Computed values

crystal, symmetry, method, theoretical density [g/cm^3], E_hull (compound itself excluded from the hull) [meV/atom], cohesive energy Ec [eV/atom]
CdSnS₂, R-3m, r2SCAN+rVV10, 5.53, 85, 3.31